## adsorbate cyclo[C(CH₂CH₃)(SiI)CHCHCHCH] on a NiSi(111) slab with Ni and Si both in the terminating layer
rev-vdW-DF2 results
Si-I bond length within the adsorbate: 2.50 Å

## SiH₂I on the Co/Si-terminated (100) surface of CoSi
rev-vdW-DF2 results
Si-I bond length within the adsorbate: 2.77 Å